Crystal  Space group  Case  Functional  S-O bond distance at the defect site [angstrom]  net μ_spin [μ_B]
α-quartz SiO2  P3221  pair made of S on the O site and Zr on the Si site (S_O–Zr_Si), defect charge +3, C1 point symmetry  r²SCAN  1.600  1